{"compound": "Ta3Mo5", "space_group": "P4/mmm", "method": "r²SCAN+SOC", "N(E) within ~0.2 eV of EF [states/eV per atom]": 0.475}
{"compound": "Ba2LaNbO6", "space_group": "C2/m", "system": "+3% uniaxial deformation along [010]", "method": "DFT-HSE06", "calculated band gap Eg [eV]": 4.59}
{"compound": "Au2Te2Se", "space_group": "C2/m", "method": "DFT-PBEsol", "calculated band gap Eg [eV]": 0.00}
{"compound": "Mg3Pd4Ga2", "space_group": "P-3m1", "method": "PET-MAD-S 1.6 (machine-learned potential)", "remark": "without LO-TO splitting", "top zone-centre optical mode [cm⁻¹]": 326}
{"compound": "C12H4F4Br2O2", "space_group": "P-1", "method": "HSE06+D3(BJ)", "calculated band gap Eg [eV]": 2.27}
{"compound": "Sr2AuP", "space_group": "R3m", "system": "lattice fixed to that of Ba2AuP", "method": "N12", "electron effective mass [m₀]": 0.45}
{"compound": "MnAu2Ag6", "space_group": "P-1", "method": "SevenNet-l3i5 (machine-learned potential)", "V/N [Å^3/atom]": 17.8}
{"compound": "Pd6CuAl2", "space_group": "Fmmm", "method": "DFT (LDA)", "remark": "doubtful: it includes the strain energy of another functional's geometry", "formation energy per atom [eV per atom]": -0.61}
{"compound": "Ba2MnAl2O6", "space_group": "R-3m", "method": "OFR2", "magnetic moment [μ_B/atom]": 0.45}
{"compound": "Y2Co5P2", "space_group": "P4/mmm", "system": "+1.5% (001) biaxial strain", "method": "MGGAC", "remark": "doubtful: the run may have ended in a false, metastable or unconverged electronic or spin state", "N(E) within ~0.2 eV of EF [states/eV per atom]": 0.704, "spin polarization near EF [%]": -34.72, "maximum site-projected spin moment [μB]": 1.553}
{"compound": "Sc4NO3", "space_group": "Pm-3m", "method": "GAM", "Poisson's ratio (Hill)": 0.232, "speed of sound (longitudinal, polycrystalline) [km s⁻¹]": 8.564, "aggregate shear-wave velocity VS [km s⁻¹]": 5.061, "Debye temperature ΘD from the average sound velocity [K]": 739.2}
{"compound": "Sc8Pt4Cu2ZnCd", "space_group": "P2/m", "system": "-1.6% (001) biaxial strain", "method": "HISS", "N(E) within ~0.4 eV of EF [states/eV per atom]": 0.422}